{"formula": "SiGeO4", "sg": "Cmmm", "case": "-1.5% uniaxial strain along [001]", "xc": "RPBE", "calculated energy band gap [eV]": 2.69}
{"formula": "Ti5SiN8", "sg": "F-43m", "case": "+2% biaxial strain in the (001) plane", "xc": "PBEsol", "calculated energy band gap [eV]": 0.25}
{"formula": "W4S5Te3", "sg": "Pm", "case": "at 4 GPa", "xc": "GW (G₀W₀@PBE)", "calculated energy band gap [eV]": 0.73}
{"formula": "GaTiCl6", "sg": "R3", "xc": "optB88-vdW", "calculated energy band gap [eV]": 0.30}
{"formula": "VFeBa2O6", "sg": "Pmm2", "case": "-4.5% biaxial strain in (100), no Poisson relaxation", "xc": "PBEsol", "calculated energy band gap [eV]": 0.00}
{"formula": "MgSb2", "sg": "Amm2", "xc": "LAK", "calculated energy band gap [eV]": 0.00}
{"formula": "HT-clinoenstatite magnesium metasilicate", "case": "+2% strain applied along the [001] axis", "xc": "PBE+D3", "calculated energy band gap [eV]": 4.37, "experimental value": "unstrained MgSiO3 (enstatite, Pbca): band gap = 8.8 eV (300 K, normal-incidence specular reflectance)"}
{"formula": "KNaFe4As4", "sg": "Cmmm", "case": "no spin", "xc": "PBEsol", "calculated energy band gap [eV]": 0.00}